1. bare W(110) surface, bis(cyclopentadienyl)dimethylhafnium adsorbed on a full inhibitor layer of acetic acid (bound by AcOH → C2H3O2* + ½ H2; 7.4 per nm²), 1.48 nm² supercell, gas pressure 10 Pa: transition-state theory on rev-vdW-DF2//r2SCAN+rVV10 (remark: not checked against measurements; with estimated vibrations) log10(equilibrium coverage) of the molecularly adsorbed species at 250 °C, as a fraction of sites and with reactions neglected -10.9